Calculated properties

Sn3Te4 (R-3m), As substituting for Sn (site 2 of 2), 1 in 12
functional: r2SCAN+rVV10
near-Fermi-level density of states (DOS, window half-width ≈ 0.4 eV): 0.455 states/eV per atom

Sc<sub>3</sub>CoIn<sub>2</sub> (110) (P4/mmm), t<sub>film</sub> = 4.5 Å
functional: vdW-DF2
magnetic moment per atom: 0.00 μB/atom

Ca<sub>2</sub>W<sub>2</sub>N<sub>5</sub> (C2/m)
functional: HSE06
computed band gap E<sub>g</sub>: 0.00 eV

HfTa<sub>2</sub>Nb<sub>2</sub>, thin film exposing the (0001) face, slab thickness of about 10 Å, surface indexed in the ordered cell
functional: r²SCAN
near-Fermi-level density of states (DOS, window half-width ≈ 0.2 eV): 1.261 states/eV per atom